{"compound": "near-interface oxygen vacancy in the a-Al2O3/SnO(001) stack", "system": "2.7 Å from interface 1 on the SnO side", "method": "HSE06+D3(BJ)", "remark": "one site in one model; shallow levels aren't counted; includes a wider rearrangement of the stack; a lower state of another sort isn't counted", "q (E_VBM ≤ E_F ≤ E_CBM, SnO) [e]": 2}